First-principles data

| formula | case | functional | remark | result |
|---|---|---|---|---|
| In-Ga-Zn oxide (amorphous, 1:4:1 metal atomic ratio) | Ga atom (bonded to 4 O; 3.56 Å from the defect) at an O vacancy holding one H (charge -1; as H on metal; the missing O was bonded to 3 Ga and 1 Zn; nearest metals Ga at 1.5 Å, Ga at 1.8 Å, Zn at 2.2 Å, Ga at 2.4 Å and Zn at 3.4 Å) | r2SCAN | such values missed their lab check; a learned potential made the glass; it may ionize in a larger cell; metals trap two of the electrons, and in HSE06 such forms are almost never as stable as charge +1 | nuclear quadrupole coupling constant C_Q of ⁷¹Ga -10.0 MHz; electric field gradient asymmetry parameter 0.79 |
| amorphous Ga-Zn oxide (Ga:Zn = 2:1) | Ga atom (bonded to 5 O; 3.60 Å from the defect) at an O vacancy holding one H (charge +1; as H on metal; the missing O was bonded to 2 Ga and 1 Zn; nearest metals Ga at 1.7 Å, Zn at 1.8 Å, Ga at 3.0 Å, Zn at 3.3 Å and Ga at 3.5 Å) | HSE06 on r2SCAN geometries | such values missed their lab check; a learned potential made the glass; the sign means little, as η is near 1 | nuclear quadrupole coupling constant C_Q of ⁷¹Ga -11.8 MHz |
| amorphous In-Ga oxide (In:Ga = 1:2) | Ga atom (neighbours O at 1.89, 1.90, 1.96 and 2.02 Å; H at 1.69 Å; nearest metal In at 3.09 Å; 1.69 Å from the defect) at interstitial H (charge -1; as H on metal; nearest metals Ga at 1.7 Å, In at 1.9 Å, Ga at 3.1 Å, Ga at 3.2 Å and In at 3.2 Å) | LAK on r2SCAN geometries | such values missed their lab check; a learned potential made the glass; usually not the lowest form at this charge; includes a lasting rearrangement of the glass | nuclear quadrupole coupling constant C_Q of ⁷¹Ga 10.3 MHz; electric field gradient asymmetry parameter 0.62 |
| amorphous In-Ga-O with In:Ga = 3:1 | Ga atom (bonded to 4 O; 2.45 Å from the defect) at interstitial H (charge +1; as a hydroxyl; nearest metals Ga at 2.5 Å, In at 2.5 Å, In at 2.6 Å, In at 2.6 Å and In at 3.1 Å) | LAK on r2SCAN geometries | such values missed their lab check; a learned potential made the glass | nuclear quadrupole coupling constant C_Q of ⁷¹Ga 22.3 MHz |